DFT results

Formula & System & Theory & Remark & Energy relative to the polar Pca21 phase [meV per formula unit] \\
\hline
non-polar orthorhombic (Pbcn) HfO2 with Y on 3.12% of the cation sites, Sc on 3.12% of the cation sites and compensating vacancies on 1.56% of the O sites & stress-free, one quasi-random Hf30YScO63 cell & r²SCAN & not checked against measurements & 42.6 \\